- interfacial Ta in the Mo(110)/Ti-TiN(111) coincidence interface (Ti-terminated TiN), substitution at the most compressed Mo site, coverage one solute per 0.98 nm², 14 and 13 surface cells matched, relative rotation 0.8°, TiN strained 0.2% and -2.7%: DFT-r2SCAN (remark: not checked against measurements; an idealized interface, with no sites tried inside the TiN) E_seg relative to a substitutional site in bulk Mo (negative if bound) 0.08 eV
- Sc-doped Σ3 (112)[1-10] symmetric tilt grain boundary in bcc Mo, one segregated atom for every 0.73 nm² of boundary: RPBE (remark: the same calculation in r2SCAN missed its lab check) E_seg,min (from a bulk Mo substitutional site, negative if bound) 0.01 eV